Calculated properties

* trigonal Ce2CN2O2 (space group P-3m1, no. 164): PBEsol+SOC density of electronic states g(E) within roughly 0.2 eV on either side of the Fermi level 1.734 states/eV per atom, maximum local spin moment 0.840 μ_B, largest magnitude of the atomic orbital moment μL 0.753 μ_B
* trigonal Ga5Al3TeSe7 (space group P3m1, no. 156): rev-vdW-DF2 hole effective mass (harmonic mean over directions) 0.268 m₀
* monoclinic CaLu2TiP4 (space group P2/m, no. 10): SCAN+rVV10 density of electronic states g(E) within roughly 0.2 eV on either side of the Fermi level 0.155 states/eV per atom
* cubic TaCo2 (space group Fd-3m, no. 227), (001) in-plane biaxial strain of -1.5%: DFT (r2SCAN) magnetic moment 1.04 μB/atom